{"compound": "In3Sb2(10-10)", "space_group": "P-3m1", "system": "8.5 Å thick film", "method": "HSE", "N(E) within ~0.2 eV of EF [states/eV per atom]": 0.326}